Calculated properties

low-density amorphous InGaZnO<sub>4</sub> (5.24 g/cm³), O atom (bonded to 2 Ga and 1 Zn; 3.65 Å from the defect) at interstitial H (charge -1; as a hydroxyl; nearest metals Ga at 2.4 Å, Zn at 2.5 Å, Ga at 2.6 Å, Zn at 2.6 Å and Zn at 3.0 Å) by r2SCAN (remark: not checked against measurements; a learned potential made the glass; metals trap two of the electrons, and in HSE06 such forms are almost never as stable as charge +1; includes a lasting rearrangement of the glass; without the cell's charged background, about 0.2 eV higher per unit of positive charge; with the core hole its sign may differ) => initial-state ΔBE(O 1s) vs. the O mean in the defect-free film -0.23 eV, ΔE<sub>B</sub>(O 1s, initial state) with respect to the same site in the defect-free cell -0.26 eV